DFT results

gas-phase reaction SiHMe(OEt)2 + HF → SiMeF(OEt)2 + H2 by r2SCAN-D4//PBE0-D3(BJ) -> enthalpy of reaction at 298 K -160.6 kJ mol⁻¹
vapor-phase conversion of GeCl2 and SiH3 into GeCl and SiH3Cl by an abstraction mechanism by CCSD(T)//ωB97X-D3(BJ) -> ΔH_rxn at 298 K -51.1 kJ mol⁻¹